First-principles data

Compound & Space group & Functional & Result \\
\hline
CoZnPbF$_6$ & P$\bar{3}$1c & r²SCAN+U & average Bader charge of Pb 1.66 e; average Bader charge of Zn 1.51 e; average Bader charge of Co 1.54 e; average Bader charge of F -0.79 e \\
Rb$_6$OSI$_2$ & Fm$\bar{3}$m & r²SCAN+rVV10 & average Bader charge of Rb 0.79 e; average Bader charge of O -1.52 e; average Bader charge of S -1.53 e; average Bader charge of I -0.85 e \\
Ni$_3$La$_2$ & Cmcm & r²SCAN & average Bader charge of La 1.28 e; average Bader charge of Ni -0.85 e \\
CaYMgZn & P4mm & r²SCAN & average Bader charge of Ca 1.24 e; average Bader charge of Y 1.20 e; average Bader charge of Mg -0.78 e; average Bader charge of Zn -1.67 e \\
MgLa$_3$O & Pmmm & r²SCAN+rVV10 & average Bader charge of La 0.73 e; average Bader charge of Mg -0.73 e; average Bader charge of O -1.45 e \\
AgIr2S4 & Fd-3m & r²SCAN & average Bader charge of Ag 0.45 e; average Bader charge of Ir 0.62 e; average Bader charge of S -0.42 e \\
C10H12ClN3O & P-1 & r²SCAN+rVV10 & average Bader charge of C 0.38 e; average Bader charge of H 0.18 e; average Bader charge of O -1.26 e; average Bader charge of N -1.32 e; average Bader charge of Cl -0.78 e \\
PbCdC$_2$O$_6$ & R$\bar{3}$ & r²SCAN & average Bader charge of Pb 1.54 e; average Bader charge of Cd 1.46 e; average Bader charge of C 2.36 e; average Bader charge of O -1.29 e \\
RbPu2SbS8 & Cm & r²SCAN+rVV10 & average Bader charge of Rb 0.82 e; average Bader charge of Pu 1.94 e; average Bader charge of Sb 1.26 e; average Bader charge of S -0.75 e \\
Rh$_4$NbMg$_3$ & I4/mmm & r²SCAN & average Bader charge of Mg 1.59 e; average Bader charge of Nb 1.34 e; average Bader charge of Rh -1.53 e \\
NH$_4$NO$_3$ & P$\bar{4}$2$_1$m & r²SCAN+rVV10 & average Bader charge of N -0.13 e; average Bader charge of H 0.51 e; average Bader charge of O -0.59 e \\
Rh5In4Ga & P4/mmm & r²SCAN & average Bader charge of Rh -0.68 e; average Bader charge of In 0.69 e; average Bader charge of Ga 0.65 e \\